Calculated properties

Compound & Space group & Functional & Computed minimum vertical gap between the valence and conduction bands [eV] \\
\hline
ordered ZnSe$_{0.25}$S$_{0.75}$ & P$\bar{4}$3m & HSE & 3.03 \\